protolysis reaction HfF4(g) + HN(CH3)2(g) → Hf(N(CH3)2)F3(g) + HF(g) by collision-limit rate theory on CCSD(T)//ωB97X-D3(BJ) (remark: the same calculation in ωB97M-V missed its lab check on rates; no saddle was found, and the real rate may be far lower; the pair may be trapped as a complex; a second search found a slower path, over a saddle) => upper bound on log10 k_HPL at 100 °C (k in cm³/molecule/s) -22.9, upper bound on log10 k_HPL at 200 °C (k in cm³/molecule/s) -20.1, upper bound on log10 k_HPL at 300 °C (k in cm³/molecule/s) -18.2, upper bound on log10 k_HPL at 400 °C (k in cm³/molecule/s) -16.9
the gas-phase ligand exchange Cu(dmap)2 + SiH3N(CH3)2 → Cu(N(CH3)2)(dmap) + SiH3OCH(CH2N(CH3)2)(CH3), dmap: 1-dimethylamino-2-propoxide by collision-limit rate theory on PW6B95-D3(BJ)//ωB97X-D3(BJ) (remark: not checked against measurements; no saddle was found, and the real rate may be far lower; a second search found a slower path, over a saddle) => upper bound on log10 k_HPL at 100 °C (k in cm³/molecule/s) -14.7, upper bound on log10 k_HPL at 200 °C (k in cm³/molecule/s) -13.3, upper bound on log10 k_HPL at 300 °C (k in cm³/molecule/s) -12.3, upper bound on log10 k_HPL at 400 °C (k in cm³/molecule/s) -11.7